{"compound": "trigonal Al₃P₂As(11-20) surface", "space_group": "P3m1, trigonal", "system": "slab thickness = 9.8 Å", "method": "r2SCAN", "electron affinity [eV]": 4.64}
{"compound": "tetragonal PNbS₄(1 0 0) surface", "space_group": "I-4, tetragonal", "system": "slab thickness = 5.6 Å", "method": "PBEsol", "remark": "doubtful: the cells may differ in a second way, such as a distortion that only some of them made, so their differences needn't come from the stated change", "electron affinity [eV]": 4.73}